According to r²SCAN, YCu2Zn in P6_3/mmc has a cell volume per atom of 17.0 Å³/atom.
At the r2SCAN+rVV10 level, HfGaSb in P4/nmm shows a total magnetic moment per atom of 0.00 Bohr magnetons per atom.
At the HSE06 level, PbTi2SnW2O12 in Pc shows a computed bandgap energy of 2.66 eV.
According to r2SCAN+rVV10, Pt4Hf3S14 in R-3 has a shear modulus of elasticity of 23 GPa and a Young's modulus (Y) of 59 GPa.
According to r²SCAN, CdMnVO5 in Pbam has a computed minimum direct band gap of 0.89 eV and a computed band gap with SOC of 0.88 eV.
At the Boltzmann equation in r2SCAN+U level, ZnCoCr4O8 in F-43m (temperature: 300) (remark: without scattering by spins) shows a mean phonon thermal conductivity κph at 300 K calculated using r2SCAN with a Hubbard U correction of 46.9 W/m-K, a r2SCAN+U BTE phonon thermal conductivity κph in the direction of poorest heat conduction at 300 K of 46.88 W/m-K and a κ_lat anisotropy ratio (max/min) at 300 K from BTE calculations using r2SCAN with a Hubbard U correction of 1.00.
At the r2SCAN+rVV10 level, Ca3Sc2S5 in P63/mmc shows a total magnetic moment per atom of 0.00 Bohr magnetons per atom.
According to r²SCAN, Y2Zr4O11 in Cm has a shear modulus of elasticity of 97 GPa and a Young's modulus (Y) of 251 GPa. Measurements on (ZrO2)0.8(Y2O3)0.2 (alloy, cubic, Fm-3m) find a Young's modulus of 185 GPa (single crystal, 293 K, static modulus, after annealing).
At the r²SCAN level, MgPt3O6 in Cmmm (temperature: 300) shows a r2SCAN Boltzmann-transport lattice thermal conductivity κl along the best-conducting direction at 300 K of 37.49 W/m-K, a direction-averaged phonon thermal conductivity of the isotopically pure crystal at 300 K from the Boltzmann transport equation with r2SCAN of 30.36 W/m-K, a fractional four-phonon contribution to the inverse lifetime of heat-carrying phonons at 300 K from Boltzmann transport theory at the r2SCAN level of 7.0 %, a thermal-conductivity-weighted median phonon mean free path at 300 K from r2SCAN BTE calculations of 108.7 nm, a phononic thermal conductivity κph parallel to the crystallographic a axis at 300 K from the BTE at the r2SCAN level of 30.47 W/m-K and a κph(300 K) parallel to b from the Peierls–Boltzmann equation at the r²SCAN level of 22.00 W/m-K.
According to r²SCAN, MgBeSi2N4 in Pmn2_1 has a shear modulus of elasticity of 133 GPa and a Young's modulus (Y) of 327 GPa.
At the r²SCAN level, Ti2NbB6 in P6/mmm shows a bulk modulus B0 of 272 GPa.
According to r²SCAN, Ti3W2MoC6 in R-3m has a cell volume per atom of 10.1 Å³/atom.
According to r2SCAN+U+rVV10, LuCuO3 in P-1 has a bulk modulus B0 of 164 GPa.
At the the Bethe-Salpeter equation (on r2SCAN's bands) level, BaTeF6 in P2_12_12_1 (gap: G0W0) shows a BSE binding energy of the lowest singlet exciton of 1.749 eV, an energy separation from S1 to the first bright excitonic state of 159 meV, an energy of the first non-dark singlet exciton relative to the lowest singlet of 146 meV, a first bright exciton's total oscillator strength of 0.81 per nm³, an oscillator strength f of the lowest-energy bright exciton, maximized over light polarization of 2.4 per nm³ and a singlet–triplet exchange splitting of the lowest exciton of 1007.7 meV.
At the r²SCAN level, V3B7 in P6/m shows a computed bandgap energy of 0.00 eV.
At the r2SCAN+rVV10 level, ordered Cd0.25Zn0.75Se in C2 shows a total magnetic moment per atom of 0.00 Bohr magnetons per atom.